Computed values

non-crystalline InGaZnO4, Ga atom (bonded to 4 O; 3.57 Å from the defect) at an O vacancy holding one H (charge +1; as H on metal; the missing O was bonded to 3 In and 1 Zn; nearest metals Zn at 1.8 Å, In at 2.1 Å, In at 2.4 Å, In at 2.5 Å and Ga at 3.6 Å)
functional: HSE06 on r2SCAN geometries
remark: such values missed their lab check; a learned potential made the glass
quadrupole coupling C_Q of ⁷¹Ga: -12.9 MHz